compound	symmetry	functional	result
BaCeNi2As2	P-3m1	r2SCAN meta-GGA	distance between the nearest nickel and arsenic atoms 2.40 Å; distance between the nearest cerium and nickel atoms 2.99 Å; distance between the nearest barium and arsenic atoms 3.37 Å
NbV4W5	P4/mmm	r2SCAN meta-GGA	distance between the nearest vanadium and tungsten atoms 2.66 Å; distance between the nearest niobium and tungsten atoms 2.76 Å
HgGaPaO5	C2/c	r2SCAN meta-GGA	distance between the nearest gallium and oxygen atoms 1.82 Å; distance between the nearest mercury and oxygen atoms 2.08 Å; distance between the nearest protactinium and oxygen atoms 2.09 Å
KNa2Zn2F7	I4/mmm	r2SCAN meta-GGA	distance between the nearest zinc and fluorine atoms 1.96 Å; distance between the nearest sodium and fluorine atoms 2.17 Å; distance between the nearest potassium and fluorine atoms 2.84 Å
Mg2Cu6P5	I4/mmm	r2SCAN meta-GGA	first-neighbor distance r(P–P) 2.20 Å; distance between the nearest copper and phosphorus atoms 2.31 Å; distance between the nearest magnesium and phosphorus atoms 2.92 Å
HfPdCu2	Pmmn	r2SCAN meta-GGA	first-neighbor distance r(Cu–Cu) 2.63 Å; distance between the nearest palladium and copper atoms 2.64 Å; distance between the nearest hafnium and palladium atoms 2.70 Å
Zr3MoRh2	P4/mmm	r2SCAN meta-GGA	distance between the nearest zirconium and rhodium atoms 2.81 Å; distance between the nearest zirconium and molybdenum atoms 2.85 Å
NbNiCu	Imm2	r2SCAN meta-GGA	distance between the nearest niobium and copper atoms 2.59 Å; distance between the nearest nickel and copper atoms 2.59 Å
RbCuZrSe3	P21/m	r2SCAN+rVV10	distance between the nearest copper and selenium atoms 2.42 Å; distance between the nearest zirconium and selenium atoms 2.61 Å; distance between the nearest rubidium and selenium atoms 3.38 Å
Cs4MnSb2Br12	R-3m	r2SCAN+U+rVV10	distance between the nearest antimony and bromine atoms 2.65 Å; distance between the nearest manganese and bromine atoms 2.66 Å; distance between the nearest cesium and bromine atoms 3.84 Å
ordered KBr0.5Cl0.5	R-3m	r2SCAN+rVV10	distance between the nearest potassium and chlorine atoms 3.14 Å; distance between the nearest potassium and bromine atoms 3.25 Å
V3MnAl2	P4mm	r2SCAN meta-GGA	first-neighbor distance r(V–V) 2.54 Å; distance between the nearest vanadium and manganese atoms 2.56 Å; distance between the nearest vanadium and aluminum atoms 2.69 Å